crystal & symmetry & theory & hydrostatic bulk modulus [GPa] \\
\hline
β-BaF$_6$Zr & - & r2SCAN & 60.0 \\
Sc4Ni2Pd & R-3m & r2SCAN & 93.2 \\
BaCaIr2Si2 & P4mm & r²SCAN+rVV10 & 27.1 \\
Hf$_3$O$_8$Zr & P1, No. 1 & r2SCAN & 218 \\
Ag$_2$PS$_3$ & P2$_1$2$_1$2$_1$, No. 19 & r2SCAN & 33.7 \\
Ga$_3$La$_{10}$Sb$_3$ & P$\bar{6}$2m, No. 189 & r2SCAN & 43.7 \\
M'-type O$_4$TaTm & - & r2SCAN & 148 \\
AsMg$_3$N & P4/mbm, No. 127 & r2SCAN & 93.9 \\